Simulation summary

Cd5ZnS3Se3 in No. 156, neutral Cd vacancy defect (site 1 of 5), 36-atom supercell | r2SCAN (remark: doubtful: the moment doesn't fit the electron count, so bands are partly filled on this k-mesh) | net spin magnetization integrated over the cell 1.111 μB | largest local magnetic moment (spin contribution) 0.169 μB
β-BaV2P4O14, vanadium-site Cd, 1 out of 4 | PBEsol | net spin magnetization integrated over the cell 5 μB | largest local magnetic moment (spin contribution) 1.433 μB
CdC4N2H4Cl2 in C2/m, Te substituting for Cl, 1 in 4 | PBEsol | net spin magnetization integrated over the cell 1 μB | largest local magnetic moment (spin contribution) 0.486 μB
SrBi2O4 in No. 166, Bi-site Sn, 1 out of 8 | LDA (remark: doubtful: the moment doesn't fit the electron count, so bands are partly filled on this k-mesh) | net spin magnetization integrated over the cell 0.555 μB | largest local magnetic moment (spin contribution) 0.052 μB
Cs2PdSeTe in No. 8, Te-site As, 1 out of 7 | r2SCAN+D3(BJ) | net spin magnetization integrated over the cell 1 μB | largest local magnetic moment (spin contribution) 0.316 μB
trirutile Ta2VO6, vanadium-site In, 1 out of 4 | r2SCAN (remark: not the ground state; doubtful: the moment doesn't fit the electron count, so bands are partly filled on this k-mesh) | net spin magnetization integrated over the cell 8.865 μB | largest local magnetic moment (spin contribution) 2.238 μB
Ca3Lu4O9 in No. 146, neutral Lu vacancy defect (site 4 of 4), 32-atom supercell | r2SCAN | net spin magnetization integrated over the cell 3 μB | largest local magnetic moment (spin contribution) 0.435 μB
InGaPSb in No. 115, Sb-site Si (next to 4 Ga), 1 out of 8 | LDA (remark: doubtful) | net spin magnetization integrated over the cell 0.039 μB | largest local magnetic moment (spin contribution) 0.006 μB
LaBiAl2O6 in No. 44, Bi-site Si, 1 out of 4 | BEEF-vdW | net spin magnetization integrated over the cell 0.999 μB
Hf2PtS3Se3, Se-site Bi (site 1 of 3) in a sheet, 1 out of 9 | PBEsol (remark: doubtful) | net spin magnetization integrated over the cell 0.333 μB | largest local magnetic moment (spin contribution) 0.073 μB
Ruddlesden–Popper Sr3Ti2O7, Ti-site Sc, 1 out of 8 | r2SCAN+rVV10 (remark: doubtful: the moment doesn't fit the electron count, so bands are partly filled on this k-mesh) | net spin magnetization integrated over the cell 0.778 μB | largest local magnetic moment (spin contribution) 0.096 μB
GaAl5P6 in R3, Pb substituting for Al (site 2 of 3), 1 in 20 | rMGGAC | net spin magnetization integrated over the cell 0.998 μB | largest local magnetic moment (spin contribution) 0.136 μB
scheelite-type lutetium orthovanadate, Lu-site Ca, 1 out of 4 | PBEsol | net spin magnetization integrated over the cell 0.920 μB | largest local magnetic moment (spin contribution) 0.083 μB
YLu2ScO6 in No. 146, neutral Lu vacancy defect (site 1 of 2), 30-atom supercell | mTASK | net spin magnetization integrated over the cell 3 μB | largest local magnetic moment (spin contribution) 0.821 μB
Ca3ScCoO6 in No. 167, Co-site Zn, 1 out of 4 | PBEsol+U (remark: doubtful: the run may have ended in a false, metastable or unconverged electronic or spin state) | net spin magnetization integrated over the cell 7.001 μB | largest local magnetic moment (spin contribution) 2.774 μB
β-beryllia, Be-site Sb, 1 out of 32 | r2SCAN | net spin magnetization integrated over the cell 1 μB | largest local magnetic moment (spin contribution) 0.155 μB